When BaPdGeSi2 [I4mm] is calculated with r2SCAN, the density of electronic states at ε$_{F}$ is 0.33 per eV per atom.
When Zn$_{3}$Rh$_{2}$Ti$_{4}$ [C2/m, No. 12] is calculated with r2SCAN, the density of electronic states at ε$_{F}$ is 0.56 per eV per atom.
We ran r2SCAN on Ga$_{3}$Co$_{4}$Cr [P4/mmm, No. 123] and found that its density of electronic states at ε$_{F}$ is 0.43 per eV per atom.
We ran r²SCAN+rVV10 on Bi$_{2}$Sc$_{2}$Sr$_{2}$P [I4/mmm, No. 139] and found that its density of electronic states at ε$_{F}$ is 0.70 per eV per atom.
We ran r2SCAN on Cu$_{6}$BiS$_{6}$ [Cm, No. 8] and found that its density of electronic states at ε$_{F}$ is 0.58 per eV per atom.
We ran r2SCAN on YCu4Al [Cmmm] and found that its density of electronic states at ε$_{F}$ is 0.46 per eV per atom.
We ran r2SCAN on Y3PtIn3Si2 [P-62m] and found that its density of electronic states at ε$_{F}$ is 0.48 per eV per atom.
We ran r2SCAN on Ga$_{2}$Ru$_{2}$La$_{3}$ [P2$_{1}$/m, No. 11] and found that its density of electronic states at ε$_{F}$ is 0.75 per eV per atom.